{"formula": "Ru (0001), bare", "case": "tricarbonyl(trimethylenemethane)ruthenium adsorbed on a full inhibitor layer of butanoic acid (bound by nPrCOOH → C4H7O2* + ½ H2; 6.3 per nm²), less one molecule per cell,, 1.57 nm² cell", "xc": "r2SCAN+rVV10", "shortest distance from the molecule's O to an inhibitor's H [Å]": 2.55, "height of the precursor's Ru above the undisturbed layer's top heavy atom [Å]": 3.5, "net Bader charge of the adsorbed molecule [e]": -0.01}
{"formula": "amorphous HfO2 with 6.7 OH/nm²", "case": "reaction HfCl4 → HfCl3* + Cl* at a full inhibitor layer of pinacolborane (bound by HBpin + H* → BC6H12O2* + H2; 3.3 per nm²), 1.19 nm² cell, gas at 10 Pa", "xc": "transition-state theory on optB88-vdW//r2SCAN+rVV10", "remark": "not checked against measurements; from a constrained structure, not a true saddle; one patch of a glass that a learned potential made; the top may be a constrained point on the way into the layer; with estimated vibrations", "log10 of the rate constant of the reaction from the adsorbed state in s⁻¹ (250 °C)": -19.9}
{"formula": "bare TiN(100) slab", "case": "reaction [C3H7O]* + MoCl5 → Cl* + [C3H7O]MoCl4 at a full inhibitor layer of isopropanol (bound by iPrOH → C3H7O* + ½ H2; 5.0 per nm²), 1.78 nm² cell, gas at 10 Pa", "xc": "transition-state theory on rev-vdW-DF2//r2SCAN+rVV10", "remark": "not checked against measurements; each molecule is taken to wait as the bound ion; from a constrained structure, not a true saddle; the adsorbed precursor is ionized, so this holds only at about one per cell; the final products' energy is unknown; with estimated vibrations", "log10 of the net rate per site in s⁻¹, ignoring competing reactions (250 °C)": -17.5, "log10 of the net rate per site in s⁻¹, ignoring competing reactions (400 °C)": -12.5, "log10 of the net rate per site in s⁻¹, ignoring competing reactions (550 °C)": -10.6}
{"formula": "Cu (111), bare", "case": "bis(ethylcyclopentadienyl)ruthenium adsorbed on a full inhibitor layer of butyl(dimethylamino)dimethylsilane (bound by SiMe2(nBu)(NMe2) → SiC8H20N* + ½ H2; 1.3 per nm²), less one molecule per cell,, 1.48 nm² cell", "xc": "transition-state theory on r2SCAN+rVV10", "remark": "not checked against measurements; with estimated vibrations", "Arrhenius activation energy of molecular desorption (250 °C) [eV]": 1.01, "log10 of the prefactor of molecular desorption in s⁻¹ (250 °C)": 18.2, "log10 of the rate constant of molecular desorption in s⁻¹ (150 °C)": 6.2, "log10 of the rate constant of molecular desorption in s⁻¹ (250 °C)": 8.6, "log10 of the rate constant of molecular desorption in s⁻¹ (350 °C)": 10.1}
{"formula": "amorphous SiO2 with 4.1 OH per nm², carrying the product of O-H* + Ru(cymene)(chd) → O-Ru(cymene)(chd·H)*", "case": "reaction Ru(cymene)(chd·H)* + H2 → RuH(cymene)* + chd·H2, 1.45 nm² cell", "xc": "ωB97M-V//r2SCAN+rVV10", "remark": "not checked against measurements; a structure isn't fully relaxed; one patch of a glass that a learned potential made; the precursor's own reaction is doubtful; the slab has a lower form", "reaction energy (from the separated reactants to the adsorbed products) [eV]": 0.96, "reaction energy (from the separated reactants to the separated products) [eV]": 0.83, "desorption energy of the gaseous product [eV]": -0.13}
{"formula": "W (110), bare", "case": "reaction Mo(PhEt)2 → C16H19Mo* + H* (by C-H scission; Mo(PhEt)2 = bis(ethylbenzene)molybdenum) at a full inhibitor layer of butanethiol (bound by BuSH → C4H9S* + ½ H2; 6.1 per nm²), less one molecule per cell,, 1.48 nm² cell, gas at 10 Pa", "xc": "transition-state theory on r2SCAN+rVV10", "remark": "not checked against measurements; a structure isn't fully relaxed; an unconfirmed saddle; assumes that the H is carried off; the reference layer relaxed to a lower form; with estimated vibrations", "log10 of the net rate per site in s⁻¹, ignoring competing reactions (150 °C)": -11.7, "log10 of the net rate per site in s⁻¹, ignoring competing reactions (250 °C)": -10.1, "log10 of the net rate per site in s⁻¹, ignoring competing reactions (350 °C)": -8.9}
{"formula": "Mo (110), bare", "case": "tris(tert-butoxy)(hydroxy)silane adsorbed on a full inhibitor layer of (dimethylamino)trimethylsilane (bound by SiMe3(NMe2) → SiC5H14N* + ½ H2; 2.0 per nm²), less one molecule per cell,, 1.54 nm² cell", "xc": "r2SCAN+rVV10", "remark": "not checked against measurements", "molecular adsorption energy (negative if bound) [eV]": -1.27}